Calculated properties

Compound  Space group  Method  Remark  Result  experimental value
Ni$_4$Rh$_5$  I4/mmm, no. 139  DFT-r2SCAN  -  unscreened intraband plasma energy 5.10 eV; minimum unscreened plasma energy over polarizations 5.01 eV; lowest-energy plasmon 8.52 eV; −Re(ε)/Im(ε) at a wavelength of 633 nm 0.63; solar absorptivity of the opaque material 24 %; visible transmittance T$_{vis}$ at a film thickness of 10 nm 13 %  -
DyHoGeCl$_2$  P3m1, no. 156  r2SCAN+rVV10  4f levels left out  theoretical band gap E$_g$ 0.16 eV  -
Ba$_2$AgP$_2$  C2/m, no. 12  r2SCAN+rVV10  -  enthalpy of formation -0.98 eV per atom  -
wadeite-type K$_2$HfSi$_3$O$_9$  -  DFT-r2SCAN  -  Si–O nearest-neighbor distance 1.60 angstrom; Hf–O nearest-neighbor distance 2.07 angstrom; K–O nearest-neighbor distance 2.81 angstrom  -
monticellite (CaMgSiO$_4$)  Pnma, no. 62  r2SCAN shifted to the HSE06 gap  -  static index of refraction (electronic only) 1.64; electronic dielectric constant 2.68; refractive index n (λ = 589 nm) 1.65; optical birefringence (λ → ∞) 0.004; refractive-index anisotropy at 589 nm 0.005; ν$_d$ 69  refractive index 1.66 (monticellite, at 589 nm, mean index), size of the birefringence 0.02 (monticellite, single crystal, at 589 nm)
V$_{14}$MoAu  P4/mmm, no. 123  DFT-r2SCAN  -  Mo-site V$_{zz}$ 2.04 ×10²¹ V/m²; Mo-site field-gradient asymmetry parameter 0.09; magnitude of the Mo quadrupole coupling constant 1.09 MHz; highest Mo NQR frequency 0.326 MHz  -
TaV$_5$W$_6$  Immm, no. 71  DFT-r2SCAN  -  optical dielectric constant (real part, 633 nm) 0.18; ε$_2$ at 633 nm 24  -
FeInCrF6  C2  r2SCAN+U  -  Cr-site V$_{zz}$ 0.65 ×10²¹ V/m²; Cr-site field-gradient asymmetry parameter 0.34; magnitude of the Cr quadrupole coupling constant 2.35 MHz; highest Cr NQR frequency 1.20 MHz  -